Simulation summary

Sc$_2$InN$_3$ (P4/mmm), +4.5% uniaxial strain along [001] by GGA-PBEsol => lattice constant a 3.165 Å, lattice constant c 14.30 Å, density 5.720 g/cm³, mean distance to the nearest neighbour 2.238 Å, shortest distance from N to its first shell of neighbours 2.238 Å, longest distance from N to its first shell of neighbours 2.462 Å
FeWSn$_2$ (P2$_1$), +2.4% biaxial strain in the (010) plane by GGA-PBEsol => volume 18.1 Å³ per atom
VSnS4 (Cmmm), at 1 GPa by GGA-PBEsol => net moment 0.17 μB per atom
La$_3$LiAu$_2$O$_6$ (C2/m) by MACE-MPA-0 (machine-learned potential) => shear modulus (Hill average) 26.57 GPa, Young's modulus (Hill average) 71.95 GPa, Poisson's ratio (Hill average) 0.354, longitudinal speed of sound in a polycrystal 4.226 km/s, transverse speed of sound in a polycrystal 2.009 km/s, elastic Debye temperature 251.2 K
Hf2ZrGeSi2N8 (C2), +2% uniaxial strain along [010] by GGA-PBEsol (remark: doubtful: the differences between the cells may be largely numerical noise or rounding) => mean electron mass 0.67 electron masses
GaAlAsSb (R3m) by GGA-PBE => elastic Debye temperature 301.7 K
BaCaHfZrO$_6$ (Pmmm) by PET-MAD-S 1.6 (machine-learned potential) => volume 14.2 Å³ per atom
Zn$_2$In$_3$AlO$_8$ (R$\bar{3}$m) by PBE0@PBE => calculated band gap 4.02 eV
ZrS$_2$ (zirconium(IV) sulfide) (Fm$\bar{3}$m) by DFT-LDA => energy of formation -1.52 eV per atom [measured: ZrS2 (P-3m1): formation enthalpy -135.3 kcal/mol (298 K)]
Mn$_2$Fe$_2$PtNi$_5$ (P4mm), -1% uniaxial strain along [001] by GGA-PBE => volume 12.2 Å³ per atom
AgCoO2 (R-3m), +4.5% shear strain between [0001] and [11-20] by r²SCAN (remark: without LO-TO splitting) => top optical phonon 663 cm⁻¹
SrTiO3 (R3m) by GGA-PBEsol => lattice constant a 5.511 Å, lattice constant c 6.755 Å, density 5.144 g/cm³, mean distance to the nearest neighbour 2.069 Å [measured: SrTiO3 (Pm-3m): density 5.11 g/cm³ (theoretical full density)]
AuAsP$_2$S$_7$ (C2) by GGA-PBEsol => density 3.593 g/cm³, mean distance to the nearest neighbour 2.088 Å, lattice constant a 7.909 Å, lattice constant b 11.53 Å, lattice constant c 5.926 Å, β of the conventional cell 107.3 °
Hf$_2$Nb (P$\bar{3}$m1), at 4 GPa by r²SCAN => calculated band gap 0.00 eV
Li$_6$O$_2$ClBr (P4/mmm) by GW (G0W0@PBE) => calculated band gap 6.67 eV
ordered Sn$_{0.5}$Ge$_{0.5}$ (R$\bar{3}$m) by rev-vdW-DF2 => elastic constant C33 78.30 GPa, elastic constant C44 20.77 GPa
ordered Mo$_{0.75}$W$_{0.25}$Te$_2$ (Imm2), -2% biaxial strain in the (010) plane by r2SCAN+rVV10 (remark: doubtful) => mean electron mass 0.45 electron masses
Li$_2$RhInO$_4$ (P$\bar{3}$m1) by MACE-MPA-0 (machine-learned potential) (remark: without LO-TO splitting) => top optical phonon 788 cm⁻¹
ZrSnS$_2$Se$_2$ (Cm) by GGA-PBE => density of states within about 0.2 eV of the Fermi level 0.151 states/eV per atom
ordered Hf$_{0.75}$Zr$_{0.25}$ (Pmm2), -1.2% biaxial strain in the (010) plane by PET-OMat-S (machine-learned potential) (remark: without LO-TO splitting) => top optical phonon 148 cm⁻¹
Mg$_2$AlNbO$_6$ (R3), R3 order with 54% unlike pairs by GGA-PBE => calculated band gap 3.28 eV
HfZr$_2$Ti$_2$N$_5$ (C2/m), -1% biaxial strain in the (001) plane by GGA-PBE => density of states within about 0.2 eV of the Fermi level 0.388 states/eV per atom, energy relative to the unstrained cell 3.885 meV/atom, mean in-plane stress, positive in tension -5.508 GPa
Rb$_3$CrF$_6$ (I4/mmm) by MACE-MPA-0 (machine-learned potential) (remark: without LO-TO splitting) => top optical phonon 489 cm⁻¹
HfV3N4 (Cmmm), on the lattice of HfTi3N4 by vdW-DF-C09 (remark: doubtful) => density of states within about 0.2 eV of the Fermi level 0.729 states/eV per atom, spin polarisation near the Fermi level 36.03 %, largest spin moment on one atom 0.942 μB
ordered Sn$_{0.75}$Si$_{0.25}$ (P3m1), -1.5% uniaxial strain along [0001] by GGA-PBE => volume 32.2 Å³ per atom
monoclinic CuMnO$_2$, +1.5% uniaxial strain along [010], other dimensions held by SevenNet-l3i5 (machine-learned potential) => energy relative to the unstrained cell 1.665 meV/atom, uniaxial stress, positive in tension 2.905 GPa
Na2Mn3VO8 (R-3m) by PET-OMat-S (machine-learned potential) => lowest optical phonon at the zone centre (negative if imaginary) -379.2 cm⁻¹
Zr2SbAs3S12 (Pm) by HSE06@PBE => calculated smallest direct gap 1.936 eV
4H-carborundum (P6$_3$mc), -1.5% biaxial strain in the (0001) plane by PBEsol+D3 => hole mass (harmonic mean over directions) 0.737 m_e, energy relative to the unstrained cell 9.128 meV/atom, mean in-plane stress, positive in tension -9.617 GPa [measured: unstrained SiC (4H, P63mc): hole mass 1 m_e (300 K)]
CoAgAl (P3m1), on the lattice of CoCuAl by WC => net moment 0.22 μB per atom
TiIrPd$_2$Si$_4$ (Pm), +1% biaxial strain in the (001) plane by GGA-PBEsol => density of states within about 0.2 eV of the Fermi level 0.292 states/eV per atom, energy relative to the unstrained cell 2.298 meV/atom, mean in-plane stress, positive in tension 2.600 GPa
Hf3ZrN2 (Amm2), -2.4% uniaxial strain along [001] by GGA-PBEsol => longest distance from Hf to its first shell of neighbours 2.241 Å, mean transverse strain 0.553 %